DFT results

Fe5Ir3 intermetallic [P4/mmm] by r2SCAN, with independent particles → imaginary refractive index k of the film at 193 nm 1.94, film refractive index at 193 nm 1.20, absorber thickness for OD = 3 at λ = 193 nm 57 nm
Au3InBi2 intermetallic [Cmcm] by r2SCAN+rVV10, with independent particles → imaginary refractive index k of the film at 193 nm 1.76, film refractive index at 193 nm 0.97